* t-hafnium oxide: r²SCAN (remark: doubtful: it includes the strain energy of another functional's geometry) total energy with respect to the P21/c structure 47.38 meV atom⁻¹
* h-tungsten trioxide (P6/mmm, no. 191): LAK (remark: doubtful: it includes the strain energy of another functional's geometry) total energy with respect to the P21/c structure 49.81 meV atom⁻¹